Within r²SCAN, a neutral F interstitial in In3AlAs2Sb2 in Amm2 (32-atom cell, from the pure elements) is found to have an E_f of -3.31 eV.

Ag₅Au in Pm was studied in GGA-PBEsol, where its lattice parameter a equals 2.876 Å, its unit cell dimension b equals 4.724 Å, its c equals 7.545 Å, its density equals 12.14 g cm⁻³, its average nearest-neighbor distance equals 2.848 Å and its mean nearest-neighbour (NN) distance of gold for a coordination number of 12 equals 2.877 Å.